{"compound": "first transition state in the aqueous cleavage of the Ge-Ge bond of GeH2(GeH3)-GeH3 (a cluster model of germanium) by water (helped by H3PO4)", "system": "3 further explicit waters, etchant at 1 mol/L, direct path with no adduct; at this point: Ge-O forms and Ge-Ge breaks", "method": "B3LYP-D4/C-PCM", "Ge-Ge distance (bond to the leaving group) [Å]": 3.507, "magnitude of the imaginary frequency [cm-1]": 136, "Ge-O distance (forming bond) [Å]": 1.965, "angle between the forming bond and the bond to the leaving group [degrees]": 167}
{"compound": "sixth transition state in the aqueous oxidation of the Ge-Ge bond of GeF3-GeH3 (a cluster model of germanium) by HO2⁻", "system": "3 further explicit waters, etchant at 1 mol/L, multistep oxidation; at this point: Ge-O forms, Ge-Ge breaks and Ge-O breaks", "method": "B3LYP-D4/C-PCM", "Ge-Ge distance (bond to the leaving group) [Å]": 2.558, "magnitude of the imaginary frequency [cm-1]": 79}
{"compound": "second transition state in the aqueous oxidation of the Ge-Ge bond of Ge(OH)3-GeH3 (a cluster model of germanium) by HO2⁻", "system": "3 further explicit waters, etchant at 1 mol/L, multistep oxidation; at this point: Ge-O forms, Ge-Ge breaks, O-O breaks and 2 H transfers", "method": "B3LYP-D4/C-PCM", "Ge-Ge distance (bond to the leaving group) [Å]": 2.600, "magnitude of the imaginary frequency [cm-1]": 504}
{"compound": "transition state in the aqueous oxidation of the Ge-Ge bond of Ge(GeH3)3-GeH3 (a cluster model of germanium) by peracetic acid", "system": "3 further explicit waters, etchant at 1 mol/L, one-step oxidation; at this point: 2 Ge-O bonds form, Ge-Ge breaks and O-O breaks", "method": "B3LYP-D4/C-PCM", "Ge-Ge distance (bond to the leaving group) [Å]": 2.584, "magnitude of the imaginary frequency [cm-1]": 506, "Ge-O distance (forming bond) [Å]": 2.618, "angle between the forming bond and the bond to the leaving group [degrees]": 54}
{"compound": "first transition state in the aqueous cleavage of the Ge-Ge bond of Ge(GeH3)F2-GeH3 (a cluster model of germanium) by water", "system": "3 further explicit waters, in pure water, direct path with no adduct; at this point: Ge-O forms, Ge-Ge breaks and H transfer", "method": "B3LYP-D4/C-PCM", "Ge-Ge distance (bond to the leaving group) [Å]": 3.613, "magnitude of the imaginary frequency [cm-1]": 60, "Ge-O distance (forming bond) [Å]": 1.802, "angle between the forming bond and the bond to the leaving group [degrees]": 67}
{"compound": "first intermediate in the aqueous cleavage of the Ge-Ge bond of Ge(GeH3)(OH)2-GeH3 (a cluster model of germanium) by H2F3⁻", "system": "3 further explicit waters, etchant at 1 mol/L, associative path; at this point: adduct", "method": "B3LYP-D4/C-PCM", "Ge-Ge distance (bond to the leaving group) [Å]": 2.439, "Ge-F distance (new bond) [Å]": 2.031, "angle between the new bond and the bond to the leaving group [degrees]": 87}
{"compound": "second intermediate in the aqueous cleavage of the Ge-Ge bond of Ge(GeH3)2F-GeH3 (a cluster model of germanium) by HF2⁻", "system": "3 further explicit waters, etchant at 1 mol/L, associative path; at this point: with the bond broken and a new group on the center", "method": "B3LYP-D4/C-PCM", "Ge-Ge distance (bond to the leaving group) [Å]": 4.247}
{"compound": "the first transition state in the aqueous cleavage of the Ge-Ge bond of Ge(GeH3)F2-GeH3 (a cluster model of germanium) by HF", "system": "3 further explicit waters, etchant at 1 mol/L, direct path with no adduct; at this point: Ge-F forms, Ge-Ge breaks and 2 H transfers", "method": "B3LYP-D4/C-PCM", "remark": "the vibrations don't confirm a saddle", "Ge-Ge distance (bond to the leaving group) [Å]": 3.664, "magnitude of the imaginary frequency [cm-1]": 24, "Ge-F distance (forming bond) [Å]": 1.786, "angle between the forming bond and the bond to the leaving group [degrees]": 82}
{"compound": "intermediate in the aqueous oxidation of the Ge-Ge bond of GeH(SiH3)2-GeH3 (a cluster model of SiGe) by HO2⁻", "system": "3 further explicit waters, etchant at 1 mol/L, multistep oxidation; at this point: with the bond broken and nothing in its place", "method": "B3LYP-D4/C-PCM", "Ge-Ge distance (bond to the leaving group) [Å]": 4.333}
{"compound": "intermediate in the aqueous cleavage of the Ge-Ge bond of GeH(GeH3)(SiH3)-GeH3 (a cluster model of SiGe) by water", "system": "3 further explicit waters, in pure water, direct path with no adduct; at this point: with the bond broken and a new group on the center", "method": "B3LYP-D4/C-PCM", "Ge-Ge distance (bond to the leaving group) [Å]": 4.329}
{"compound": "fourth transition state in the aqueous cleavage of the Ge-Ge bond of GeH2(OH)-GeH3 (a cluster model of germanium) by F⁻", "system": "3 further explicit waters, etchant at 1 mol/L, associative path; at this point: H transfer", "method": "B3LYP-D4/C-PCM", "Ge-Ge distance (bond to the leaving group) [Å]": 4.334, "magnitude of the imaginary frequency [cm-1]": 1383}
{"compound": "first intermediate in the aqueous cleavage of the Ge-Ge bond of Ge(GeH3)(SiH3)(OH)-GeH3 (a cluster model of SiGe) by OH⁻", "system": "3 further explicit waters, etchant at 1 mol/L, associative path; at this point: adduct", "method": "B3LYP-D4/C-PCM", "Ge-Ge distance (bond to the leaving group) [Å]": 2.438}
{"compound": "first intermediate in the aqueous cleavage of the Ge-Ge bond of Ge(GeH3)(OH)2-GeH3 (a cluster model of germanium) by water (helped by NH3)", "system": "3 further explicit waters, etchant at 1 mol/L, associative path; at this point: adduct", "method": "B3LYP-D4/C-PCM", "Ge-Ge distance (bond to the leaving group) [Å]": 2.448}
{"compound": "transition state in the aqueous oxidation of the Ge-Ge bond of GeH(GeH3)(SiH3)-GeH3 (a cluster model of SiGe) by HO2⁻", "system": "3 further explicit waters, etchant at 1 mol/L, one-step oxidation; at this point: 2 Ge-O bonds form, Ge-Ge breaks and O-O breaks", "method": "B3LYP-D4/C-PCM", "Ge-Ge distance (bond to the leaving group) [Å]": 2.596, "magnitude of the imaginary frequency [cm-1]": 534, "Ge-O distance (forming bond) [Å]": 2.453, "angle between the forming bond and the bond to the leaving group [degrees]": 48}
{"compound": "intermediate in the aqueous cleavage of the Ge-Ge bond of GeF3-GeH3 (a cluster model of germanium) by OH⁻", "system": "3 further explicit waters, etchant at 1 mol/L, associative path; at this point: adduct", "method": "B3LYP-D4/C-PCM", "Ge-Ge distance (bond to the leaving group) [Å]": 2.436, "Ge-O distance (new bond) [Å]": 1.817, "angle between the new bond and the bond to the leaving group [degrees]": 128}
{"compound": "second intermediate in the aqueous cleavage of the Ge-Ge bond of GeF3-GeH3 (a cluster model of germanium) by HF2⁻", "system": "3 further explicit waters, etchant at 1 mol/L, associative path; at this point: adduct", "method": "B3LYP-D4/C-PCM", "Ge-Ge distance (bond to the leaving group) [Å]": 2.451}
{"compound": "the third transition state in the aqueous cleavage of the Ge-Ge bond of Ge(GeH3)(OH)2-GeH3 (a cluster model of germanium) by HF with acetic acid", "system": "3 further explicit waters, etchant at 1 mol/L, its parts already together, associative path; at this point: 2 H transfers", "method": "B3LYP-D4/C-PCM", "Ge-Ge distance (bond to the leaving group) [Å]": 6.104, "magnitude of the imaginary frequency [cm-1]": 275}
{"compound": "intermediate in the aqueous cleavage of the Ge-Ge bond of Ge(GeH3)2(OH)-GeH3 (a cluster model of germanium) by water", "system": "3 further explicit waters, in pure water, direct path with no adduct; at this point: with the bond broken and a new group on the center", "method": "B3LYP-D4/C-PCM", "Ge-Ge distance (bond to the leaving group) [Å]": 4.240}
{"compound": "intermediate in the aqueous cleavage of the Ge-Ge bond of GeH2(GeH3)-GeH3 (a cluster model of germanium) by water (helped by ethylenediamine)", "system": "3 further explicit waters, etchant at 1 mol/L, direct path with no adduct; at this point: with the bond broken and a new group on the center", "method": "B3LYP-D4/C-PCM", "Ge-Ge distance (bond to the leaving group) [Å]": 4.483, "Ge-O distance (new bond) [Å]": 1.840, "angle between the new bond and the bond to the leaving group [degrees]": 41}
{"compound": "the first transition state in the aqueous cleavage of the Ge-Ge bond of Ge(GeH3)(OH)2-GeH3 (a cluster model of germanium) by OH⁻ with N(CH3)4⁺", "system": "3 further explicit waters, etchant at 1 mol/L, its parts already together, associative path; at this point: Ge-O forms", "method": "B3LYP-D4/C-PCM", "Ge-Ge distance (bond to the leaving group) [Å]": 2.445, "magnitude of the imaginary frequency [cm-1]": 42, "Ge-O distance (forming bond) [Å]": 3.112, "angle between the forming bond and the bond to the leaving group [degrees]": 76}
{"compound": "first intermediate in the aqueous cleavage of the Ge-Ge bond of Ge(OH)3-GeH3 (a cluster model of germanium) by F⁻", "system": "3 further explicit waters, etchant at 1 mol/L, associative path; at this point: adduct", "method": "B3LYP-D4/C-PCM", "Ge-Ge distance (bond to the leaving group) [Å]": 2.437, "Ge-F distance (new bond) [Å]": 1.982, "angle between the new bond and the bond to the leaving group [degrees]": 88}
{"compound": "fourth transition state in the aqueous oxidation of the Ge-Ge bond of GeF3-GeH3 (a cluster model of germanium) by peracetic acid", "system": "3 further explicit waters, etchant at 1 mol/L, multistep oxidation; at this point: Ge-O forms, Ge-O breaks, O-O breaks and H transfer", "method": "B3LYP-D4/C-PCM", "Ge-Ge distance (bond to the leaving group) [Å]": 4.377, "magnitude of the imaginary frequency [cm-1]": 462, "Ge-O distance (forming bond) [Å]": 2.335, "angle between the forming bond and the bond to the leaving group [degrees]": 58}
{"compound": "third intermediate in the aqueous oxidation of the Ge-Ge bond of GeF3-GeH3 (a cluster model of germanium) by peracetic acid", "system": "3 further explicit waters, etchant at 1 mol/L, multistep oxidation; at this point: with the bond broken and nothing in its place", "method": "B3LYP-D4/C-PCM", "Ge-Ge distance (bond to the leaving group) [Å]": 5.082}
{"compound": "intermediate in the aqueous cleavage of the Ge-Ge bond of Ge(GeH3)2(OH)-GeH3 (a cluster model of germanium) by F⁻", "system": "3 further explicit waters, etchant at 1 mol/L, direct path with no adduct; at this point: with the bond broken and a new group on the center", "method": "B3LYP-D4/C-PCM", "Ge-Ge distance (bond to the leaving group) [Å]": 4.190, "Ge-F distance (new bond) [Å]": 1.829, "angle between the new bond and the bond to the leaving group [degrees]": 164}